Simulation summary

A (10-10)-oriented surface of LaAg3In2 (P6_3/mmc) (4.1 Å thick) was studied in PBEsol, where its surface energy σ equals 1.0 J/m2.

A (1 0 0)-oriented surface of Ag2Al (C2/c) (10.6 Å thick) was studied in r2SCAN, where its surface energy σ equals 1.1 J/m2.